Compound  Space group  Theory  Theoretical minimum direct band gap [eV]  Theoretical band gap with SOC [eV]
Li$_{4}$Ca(BO$_{3}$)$_{2}$  Pnnm  HSE06 hybrid DFT  6.70  6.68